DFT results

Within vdW-DF3-opt1, a neutral As-on-Pd antisite (site 3 of 3) in La2Pd4As3Te (P-4m2) (30-atom cell, from the pure elements) (remark: doubtful: it includes the strain energy of another functional's geometry) is found to have a formation enthalpy of 1.47 eV.